{"compound": "Si5Ge3", "space_group": "P-43m", "method": "PET-OMat-S (machine-learned potential)", "energy of mixing from Ge and Si in the Fd-3m structure [meV/atom]": 21.29}
{"compound": "Si3Ge5", "space_group": "P-43m", "method": "LDA", "energy of mixing from Ge and Si in the Fd-3m structure [meV/atom]": 17.75}